Q: What does ωB97X-D3(BJ) give for gaseous Hf(NMe2)3(OiPr)⁺ (doublet, cation of: tris(dimethylamido)(isopropoxo)hafnium)?
A: The ZPE is 9.354 eV.

Q: What does ωB97X-D3(BJ) give for gaseous PtOF⁻ (triplet, anion of: fluorooxoplatinum)?
A: The ZPE is 0.112 eV.

Q: What does ωB97X-D3(BJ) give for gaseous AlMeF2⁺ (doublet, cation of: difluoro(methyl)aluminium)?
A: The ZPE is 1.034 eV, the lowest harmonic vibrational frequency is 77 cm-1 and the highest harmonic vibrational frequency is 3228 cm-1.

Q: What does ωB97X-D3(BJ) give for gaseous SnH2(thf) (name: dihydrido(tetrahydrofuran)tin)?
A: The ZPE is 3.590 eV.

Task: estimate the ωB97X-D3(BJ) result for gaseous GaH2(OiPr)⁺ (doublet, cation of: dihydrido(isopropoxo)gallium).
Answer: ZPE 2.991 eV

Q: What does ωB97X-D3(BJ) give for gaseous phenol?
A: The ZPE is 2.881 eV.

Task: estimate the ωB97X-D3(BJ) result for gaseous CF3O⁻ (singlet, anion of: trifluoromethoxy radical).
Answer: ZPE 0.424 eV, lowest harmonic vibrational frequency 409 cm-1 and highest harmonic vibrational frequency 1638 cm-1

Task: estimate the ωB97X-D3(BJ) result for gaseous SiCpCl⁺ (doublet, cation of: chloro(cyclopentadienyl)silicon).
Answer: ZPE 2.366 eV

Q: What does ωB97X-D3(BJ) give for gaseous TiCl3(NH2)⁻ (doublet, anion of: amidotrichlorotitanium)?
A: The ZPE is 0.752 eV, the lowest harmonic vibrational frequency is 78 cm-1 and the highest harmonic vibrational frequency is 3644 cm-1.

Task: estimate the ωB97X-D3(BJ) result for gaseous CrCl2⁻ (sextet, anion of: chromium dichloride).
Answer: ZPE 0.048 eV

Q: What does ωB97X-D3(BJ) give for gaseous Ni(acac) (name: (acetylacetonato)nickel)?
A: The ZPE is 3.089 eV.

Task: estimate the ωB97X-D3(BJ) result for gaseous Co(SiH3)(CO)3⁺ (doublet, cation of: tricarbonyl(silyl)cobalt).
Answer: ZPE 1.373 eV

Q: What does ωB97X-D3(BJ) give for gaseous LaMe2(OH)⁻ (doublet, anion of: hydroxodimethyllanthanum)?
A: The ZPE is 2.079 eV.

Task: estimate the ωB97X-D3(BJ) result for gaseous GaH(OMe) (name: hydrido(methoxo)gallium).
Answer: ZPE 1.283 eV, lowest harmonic vibrational frequency 58 cm-1 and highest harmonic vibrational frequency 3095 cm-1

Task: estimate the ωB97X-D3(BJ) result for gaseous HfEtCl⁺ (doublet, rearranged, cation of: chloro(ethyl)hafnium).
Answer: ZPE 1.742 eV

Task: estimate the ωB97X-D3(BJ) result for gaseous InI2 (name: indium diiodide).
Answer: ZPE 0.029 eV

Task: estimate the ωB97X-D3(BJ) result for gaseous Sb2⁻ (doublet, anion of: diantimony).
Answer: ZPE 0.018 eV and vibrational wavenumber in the harmonic approximation 291 cm-1

Task: estimate the ωB97X-D3(BJ) result for gaseous IrMeF2⁻ (doublet, anion of: difluoro(methyl)iridium).
Answer: ZPE 1.062 eV, lowest harmonic vibrational frequency 18 cm-1 and highest harmonic vibrational frequency 3069 cm-1

Q: What does ωB97X-D3(BJ) give for gaseous AlMe(NMe2)2⁺ (doublet, cation of: bis(dimethylamido)(methyl)aluminium)?
A: The ZPE is 5.455 eV.

Task: estimate the ωB97X-D3(BJ) result for gaseous Ta(OEt)⁺ (quartet, cation of: ethoxotantalum) (remark: a ground state's spin is unsure).
Answer: ZPE 1.923 eV

Q: What does ωB97X-D3(BJ) give for gaseous MoOBr3⁻ (triplet, anion of: tribromooxomolybdenum)?
A: The ZPE is 0.148 eV, the lowest harmonic vibrational frequency is 48 cm-1 and the highest harmonic vibrational frequency is 1042 cm-1.

Q: What does ωB97X-D3(BJ) give for gaseous ZrCpH3 (name: (cyclopentadienyl)trihydridozirconium)?
A: The ZPE is 2.796 eV.

Task: estimate the ωB97X-D3(BJ) result for gaseous GeCl2(NHMe2)⁺ (doublet, cation of: dichloro(dimethylamine)germanium).
Answer: ZPE 2.716 eV

Task: estimate the ωB97X-D3(BJ) result for gaseous Mo(tBu)F5⁺ (doublet, in loosely held pieces, cation of: (tert-butyl)pentafluoromolybdenum).
Answer: ZPE 3.560 eV